HSE predicts that Se substituting for S (site 1 of 3) in Li2B2S5 [Cmcm] (1 in 30) has a calculated largest energy gap near the Fermi level of 3.339 eV and a calculated energy gap between occupied and unoccupied states of 3.339 eV.
DD-r2SCANH predicts that Te$_{\mathrm{Br}}$ in FrMnBr$_{3}$ [P6$_{3}$/mmc] (1/18 substitution) (remark: not the ground state) has a calculated largest energy gap near the Fermi level of 2.535 eV, a calculated energy gap between occupied and unoccupied states of 1.950 eV, a total magnetization of the cell of 29 Bohr magnetons and a highest spin moment of any atom of 4.602 Bohr magnetons.